ordered Hf0.5Ti0.5N in C2/m, #12; r2SCAN+rVV10 (remark: doubtful: it includes the strain energy of another functional's geometry); formation enthalpy: -1.96 eV per atom
YScGaN3 in P3m1, #156; PET-OMat-S (machine-learned potential); formation enthalpy: -1.19 eV per atom
CsRb3Se6 in Cm; LAK (remark: doubtful: it includes the strain energy of another functional's geometry); formation enthalpy: -0.95 eV per atom
HfTa3Si4 in Pmm2; LAK (remark: doubtful: it includes the strain energy of another functional's geometry); formation enthalpy: -0.20 eV per atom
W3TaSi5 in Cm, #8; r2SCAN+rVV10 (remark: doubtful: it includes the strain energy of another functional's geometry); formation enthalpy: -0.24 eV per atom
wurtzite SiGe in P63mc; DFT-PBEsol (remark: doubtful: it includes the strain energy of another functional's geometry); formation enthalpy: 0.03 eV per atom
HfWO5 in I4mm; DFT-r2SCAN (remark: doubtful: it includes the strain energy of another functional's geometry); formation enthalpy: -2.74 eV per atom
W3AgS3 in P63/m, #176; PET-MAD-S 1.6 (machine-learned potential); formation enthalpy: -0.27 eV per atom
Ca2SnPBr3 in P4/mmm, #123; DFT-PBEsol; formation enthalpy: -1.42 eV per atom
La4O3Se3 in P2/m; MACE-MPA-0 (machine-learned potential); formation enthalpy: -2.59 eV per atom
Ga2Al2PAs3 in Amm2, #38; PET-MAD-S 1.6+D3(BJ) (machine-learned potential); formation enthalpy: -0.54 eV per atom
TiNbO4 in P21; DFT-r2SCAN (remark: doubtful: it includes the strain energy of another functional's geometry); formation enthalpy: -2.87 eV per atom
TiCrCN in R3m, #160; DFT-PBEsol (remark: not the ground state); formation enthalpy: -0.84 eV per atom
KLaTi2O6 in P4/mmm, #123; DFT-PBE; formation enthalpy: -3.07 eV per atom
HfS2 in Fm-3m, #225; DFT-PBE; formation enthalpy: -1.24 eV per atom
Ni5BiO8 in R-3m, #166; PBE+U; formation enthalpy: -1.18 eV per atom
GaAl2P2Sb in Imm2, #44; DFT-PBEsol; formation enthalpy: -0.33 eV per atom
ZrNbSe2Te2, 2D form; DFT-PBEsol; formation enthalpy: -0.82 eV per atom
SrNbSbS6 in P312, #149; DFT-PBEsol; formation enthalpy: -0.96 eV per atom
Nb4C3Hf in P63/mmc; DFT-PBEsol; formation enthalpy: -0.54 eV per atom
ZrPbSi2O8 in Pmmm, #47; revPBE (remark: doubtful: it includes the strain energy of another functional's geometry); formation enthalpy: -1.84 eV per atom
BaSrMn4O8 in Immm, #71; PBE+U; formation enthalpy: -2.31 eV per atom
SnSSe, 2D form; DFT-PBEsol; formation enthalpy: -0.38 eV per atom
Pb2NbSnO6 in P4/mmm, #123; DFT-PBE (remark: doubtful: it includes the strain energy of another functional's geometry); formation enthalpy: -1.53 eV per atom